Simulation summary

compound & symmetry & method & result \\
\hline
Cs3KLi4O4 & P1 & r2SCAN & density 2.933 g/cm³; mean distance to the nearest neighbour 2.119 Å; lattice constant a 6.002 Å; lattice constant b 7.474 Å; lattice constant c 7.480 Å; mean distance from the Li site to its first shell of neighbours 1.759 Å \\
Ge4SSe2Te & Cmmm & PBEsol & formation energy -0.20 eV/atom \\
Ba2NiAuAs2 & P-6m2 & r2SCAN & volume 26.0 Å³/atom \\
Be2CdTe4Zn & Pm & PBEsol & lowest optical phonon at the zone centre (negative if imaginary) 40.33 cm⁻¹; mean electronic relative permittivity 8.309; long-wavelength refractive index (mean over directions) 2.883 \\